Computed values

Formula & Space group & Theory & Formation energy [eV/atom] \\
\hline
La$_{3}$Mg & Pm$\bar{3}$m & DFT (r2SCAN) & -0.04 \\